First-principles data

Formula  Space group  Theory  Result
BaCuGa3  Cmcm  r2SCAN+rVV10  elongation of the equilibrium shape 1.02; flatness of the equilibrium shape 1.02; share of the equilibrium shape on its main form of face 30 %; mean surface energy of the equilibrium shape 0.923 J/m²; formation energy of a 5 nm particle -0.250 eV per atom; sphericity of the equilibrium shape 0.95
Ba₃Mo₂O₉  R-3c  r2SCAN meta-GGA  elongation of the equilibrium shape 1; flatness of the equilibrium shape 1.53; share of the equilibrium shape on its main form of face 77 %; mean surface energy of the equilibrium shape 0.47 J/m²; formation energy of a 5 nm particle -2.728 eV per atom; sphericity of the equilibrium shape 0.857
Th4Ge3Se  I4/mmm  r2SCAN+rVV10  elongation of the equilibrium shape 1.03; flatness of the equilibrium shape 1; mean surface energy of the equilibrium shape 1.10 J/m²; formation energy of a 5 nm particle -0.906 eV per atom; sphericity of the equilibrium shape 0.82; share of the equilibrium shape on {001} 29.8 %
Cu₂HfIn  Fm-3m  r2SCAN meta-GGA  elongation of the equilibrium shape 1; flatness of the equilibrium shape 1; mean surface energy of the equilibrium shape 1.632 J/m²; formation energy of a 5 nm particle -0.010 eV per atom; sphericity of the equilibrium shape 0.97
MoZn6  Fm-3m  r2SCAN meta-GGA  elongation of the equilibrium shape 1; flatness of the equilibrium shape 1; mean surface energy of the equilibrium shape 1.34 J/m²; formation energy of a 5 nm particle 0.133 eV per atom; sphericity of the equilibrium shape 0.92
CeNiSb₂  P4/nmm  r2SCAN+rVV10  elongation of the equilibrium shape 1; flatness of the equilibrium shape 1.06; share of the equilibrium shape on its main form of face 40 %; mean surface energy of the equilibrium shape 1.04 J/m²; formation energy of a 5 nm particle -0.615 eV per atom; sphericity of the equilibrium shape 0.95
Cu₈Ge  I4/mmm  r2SCAN meta-GGA  elongation of the equilibrium shape 1.04; flatness of the equilibrium shape 1; share of the equilibrium shape on its main form of face 54 %; mean surface energy of the equilibrium shape 1.44 J/m²; formation energy of a 5 nm particle 0.145 eV per atom; sphericity of the equilibrium shape 0.95
Sr6Co4O13  Cmmm  r2SCAN meta-GGA  elongation of the equilibrium shape 1.02; flatness of the equilibrium shape 1.29; share of the equilibrium shape on its main form of face 39 %; mean surface energy of the equilibrium shape 0.817 J/m²; formation energy of a 5 nm particle -2.127 eV per atom; sphericity of the equilibrium shape 0.88